N2 adsorbed on TiN(111), with a full layer of NH in the places of the next N (coverage 1.08 per nm², intact) was studied in r2SCAN+rVV10 (remark: an idealized termination), where its deformation energy of the substrate equals 0.00 eV, its adsorbate deformation energy equals 0.00 eV, its interaction energy (E_int) of the distorted fragments, adsorbate and surface equals -0.12 eV, its nonlocal dispersion contribution to the adsorption energy equals -0.09 eV, its zero-point energy change upon adsorption (ΔZPE) equals 0.01 eV and its maximum adsorbate vibrational wavenumber (harmonic approximation) equals 2398 cm-1.
H2 on Cl/Rh(111) at an Cl precoverage of 4.0 atoms/nm² (periodic surface cell of 1.01 square nanometres) was studied in optB88-vdW//rev-vdW-DF2 (remark: the same calculation in rev-vdW-DF2 missed its lab check on clean surfaces; it may split as it lands), where its change in adsorption energy relative to the clean surface (positive = weaker binding) equals 0.13 eV.
Interstitial As in alpha-Al2O3 in R-3c was studied in G0W0@r2SCAN + r2SCAN relaxation energies (remark: a lower state may be missing; an unsure finite-size correction; the host's gap may be too narrow; not converged with the cell's size; not checked against measurements), where its (+3/+1) defect level above the top of the valence band equals 5.00 eV.
Within CCSD(T)//ωB97X-D3(BJ), the Cl⁻ + CrCl2⁺ ion-pair channel of gas-phase CrCl3 under electron impact (remark: not checked against measurements; some of this molecule's thresholds have a large triples correction) is found to have a thermochemical threshold Eth(0 K) of 9.06 eV.
wurtzite AlN with Y on 16.7% of the cation sites ((0001) film at -3% biaxial strain, one quasi-random Al40Y8N48 cell) was studied in LDA (remark: the same calculation in r2SCAN+rVV10 missed its lab check), where its squared thickness-mode coupling factor k_t² equals 4.6 %.
The Si vacancy in the core of the Si-core 90° partial of Shockley type on the basal plane of SiC in P63mc (4H polytype, Burgers vector 1/3⟨1-100⟩, line along ⟨11-20⟩, glide plane (0001), core structure: glide set, with the double-period reconstruction, one defect per 12.3 Å of line) was studied in r2SCAN (remark: not checked against measurements; a neighbour fills the vacancy at the core or in the bulk), where its (-1/-2) transition level above the bulk valence band maximum for the defect in bulk material equals 2.01 eV and its (-2/-3) transition level above the bulk valence band maximum for the defect in bulk material equals 2.33 eV.
Interstitial Ta in diamond cubic Si in Fd-3m (charge +2, spin 3/2, about Td symmetry, nucleus: Ta with 10 Si at 2.49 to 2.79 Å, part of the defect and with the most spin) was studied in DD-PBE0 on HSE06 geometries (remark: transition-metal guests' couplings missed their lab check; sensitive to the k-mesh; much of the isotropic part may be the PAW potential's error; the PAW potential made test molecules' isotropic parts too large; the orbital term is left out, and may be large; the isotropic part lacks core polarization), where its ¹⁸¹Ta isotropic hyperfine constant a equals -95.3 MHz.
Within HSE06 ΔSCF on r2SCAN+rVV10 geometries, an O atom (bonded to 2 H, and to Ga of the surface; donating an H bond to O) of intact adsorbed H2O on amorphous InGaZnO4 with 6.9 OH per nm² (coverage 0.86 per nm²) (remark: not checked against measurements; one small patch, and a learned potential made the glass; the surface is metastable, as it has a lower form) is found to have an O 1s XPS peak shift in binding energy, referenced to O with 2 bonded H neighbours in H2O vapour of -2.14 eV.